First-principles data

Formula; Symmetry; Functional; V/N [Å^3/atom]
Zr2AuGa3; R-3m; DFT (PBEsol); 17.1
YMn2B6; Immm; DFT (PBEsol); 8.7
KGe6; Cmcm; HISS; 22.8
Mn5Rh; P4/mmm; r2SCAN meta-GGA; 15.3